Calculations on a Fe-on-La substitution (Fe_{La}) in A-lanthanum oxide (charge 0, spin 5/2, about C3v symmetry, nucleus: La with 7 O at 2.33 to 2.74 Å, 3.36 Å from the atom with the most spin, mean of 3 alike) with DD-PBE0 on HSE06 geometries (remark: hardly checked against measurements for such a metal; the isotropic part lacks core polarization) yield an isotropic ¹³⁹La hyperfine coupling a of 5.96 MHz and an axial ¹³⁹La hyperfine coupling b (A∥ = a + 2b) of 0.71 MHz.

Calculations on La on Zr's site next to Y on Hf's site in HfZrO4 in Pc (polar orthorhombic phase, Hf and Zr in alternate (001) planes, charge -1, spin 1/2, about C1 symmetry, nucleus: La with 8 O at 2.27 to 2.84 Å, part of the defect, 2.33 Å from the atom with the most spin) with hybrid DFT (HSE06) (remark: this charge is never the stable one; the isotropic part lacks core polarization) yield an isotropic ¹³⁹La hyperfine coupling a of 106 MHz and an axial ¹³⁹La hyperfine coupling b (A∥ = a + 2b) of 49.0 MHz.